Simulation summary

gas-phase dissociative electron attachment e⁻ + GeMe3(NEtMe) → GeMe3 + NEtMe⁻; B2GP-PLYP-D3(BJ)//ωB97X-D3(BJ) (remark: not checked against measurements); E_th (thermochemical, 0 K) 2.68 eV